DFT results

When AlTaZrC [P63mc] is calculated with SCAN+rVV10, the D(E) averaged from about 0.2 eV below to about 0.2 eV above E_F is 0.319 states/eV per atom. Experiment gives GaAs0.2Sb0.8 (alloy, F-43m) a band gap of 0.68 eV (polycrystal, 300 K, optical). When Ga5AsSb4 [I-4m2] is calculated with r2SCAN0, the theoretical band gap E_g is 1.3 eV. We ran WC on LiLaCaS3 [C2/m] and found that its m_e* is 0.43 m_e. When ScLa2Si2 [Immm] is calculated with r2SCAN, the D(E) averaged from about 0.2 eV below to about 0.2 eV above E_F is 0.921 states/eV per atom, the Drude ħω_p (rms average over x, y and z) is 2.719 eV and the direction-averaged ρλ is 21.87 10⁻¹⁶ Ω m². We ran PBEsol on CuNi [R-3m] and found that its net magnetization is 0.2 μB per atom. When Si5CGe4 [R3m] is calculated with r2SCAN (remark: without LO-TO splitting), the maximum zone-center phonon frequency (no LO-TO splitting) is 744 cm^-1. When ScSn2 [Cmcm] is calculated with PET-OMAD-S (machine-learned potential), the lowest zone-centre optic mode frequency (negative when imaginary) is 56.84 cm^-1. When TiTa3 [P4/mmm] is calculated with PBEsol, the 300 K lattice-scattering resistivity in the basal plane is 32.93 μΩ-cm, the phonon-limited electrical resistivity ρ_c at 300 K is 29.50 μΩ-cm, the EPC constant λ is 1.593 and the conduction-electron mean free path at 300 K is 1.644 nm. We ran HSE06 on CuCoRuTa [F-43m] and found that its D(E) averaged from about 0.2 eV below to about 0.2 eV above E_F is 0.569 states/eV per atom and its average v_F is 4.546 10⁵ m/s. When GaAlNAs [P2221] (+2% biaxial strain in the (010) plane, other dimensions held) is calculated with N12-SX (remark: doubtful: the average over energy may be far from the value at the Fermi level itself, and can even change the other way), the D(E) averaged from about 0.2 eV below to about 0.2 eV above E_F is 0.062 states/eV per atom. We ran DSH on Lu3LaO6 [R3] and found that its theoretical band gap E_g is 7.0 eV. We ran HSE06 on Ti2RhPtAl2 [P-6m2] and found that its theoretical band gap E_g is 0.0 eV.